DFT results

Crystal  Space group  System  Functional  Remark  Result
SnBiBS4  P21, No. 4  Bi vacancy (V_Bi), optimal growth conditions for forming the defect  r²SCAN+rVV10 with HSE06 band edges  further charges may be stable  formation energy with the Fermi level at midgap 1.38 eV
LaCu2  P6/mmm  (10-11) surface, ending in Cu over La  DFT (r2SCAN)  -  Cu surface-atom displacement along the outward normal, referenced to the slab center -0.24 angstrom
PtNiTe4  P2/m, No. 10  -  r²SCAN+rVV10  -  area-normalized exfoliation energy 32.4 meV Å⁻²; energy per atom required to isolate a layer from the bulk 146 meV atom⁻¹; monolayer work function 4.58 eV; out-of-plane distance between a layer's outermost nuclei 2.79 angstrom; bulk interlayer spacing 5.28 angstrom
InCo2Zr2  P4/mbm, No. 127  dilute La solute  DFT (r2SCAN)  it replaces Zr  solution energy referenced to the solute chemical potential at saturation 1.86 eV; solute-induced volume change 10.9 Å³ per solute atom